Calculated properties

Task: estimate the PET-MAD-S 1.6 (machine-learned potential) result for LaCuAl3 in I4mm.
Answer: formation energy from the elements -0.5 eV atom⁻¹

Task: estimate the r²SCAN result for NbWV2Si4 in Pmm2 (remark: doubtful: it includes the strain energy of another functional's geometry).
Answer: formation energy from the elements -0.2 eV atom⁻¹

Task: estimate the r²SCAN+SOC result for ordered Ta0.25Nb0.75N in R-3m (remark: doubtful: it includes the strain energy of another functional's geometry).
Answer: formation energy from the elements -1.1 eV atom⁻¹

Task: estimate the WC result for PtAg3 in Pm-3m.
Answer: formation energy from the elements 0.0 eV atom⁻¹